Calculated properties

Task: estimate the r²SCAN result for cubic antiperovskite Li3HS.
Answer: net magnetization 0.0 μB per atom

Q: What does r²SCAN give for Hf3ZrP4 [No. 156]?
A: The E_f is -1.5 eV per atom.

Task: estimate the r²SCAN result for NaLuHg2O4 [No. 10].
Answer: atomic volume 16 Å^3/atom

Q: What does r²SCAN+rVV10, from the Fermi surface give for Ca2PdH5 [Immm]?
A: The average plasma frequency is 3.91 eV.